| crystal | system | functional | remark | mean ICOHP of the intact back bonds to C before the modification (surface C bonded to 1 Cl of the added atoms) [eV] | mean ICOHP of the intact back bonds to C after the modification (surface C bonded to 1 Cl of the added atoms) [eV] |
|---|---|---|---|---|---|
| initially bare diamond(100), with symmetric dimers (2×1), after adsorbing 15.8 Cl per nm² | 1.01 nm² cell | r²SCAN+rVV10 | a rebuilt layer, which a real surface needn't reach; from a provisional projection; r2SCAN+rVV10's magnetism here may be an artefact | -11.30 | -10.83 |